Compound	Symmetry	Case	Theory	Remark	Result
tetragonal YOF	P4/nmm, tetragonal	(001)-oriented surface, outermost layer F, subsurface Y, from the bulk band edges	HSE06	-	electron affinity χ 5.37 eV
MgNa2Si5O12 clinopyroxene	-	Si antisite on the Mg site	r2SCAN with HSE06 band edges	further charges may be stable	luminescence band width at room temperature for capture of a hole by the defect with charge +1 0.98 eV
orthorhombic Ag3AsS4	Pmn21, orthorhombic	Cl-for-S substitution, Wyck. 4b, frac. coords. 0.23 0.66 0.58	HSE06	further charges may be stable	E(+/−) - E_VBM 0.94 eV; E_CBM - E(+/−) 0.63 eV
YV0.25Mn0.75O3	Pnma, orthorhombic	substitutionally disordered alloy	r2SCAN+U	-	enthalpy of mixing 3.5 meV/atom; solid-solution interaction parameter W 0.094 eV per shared site; net spin magnetization 0.70 μ_B/atom; crystal density 5.59 g/cm³; relative volume deviation from Vegard's law -0.1 %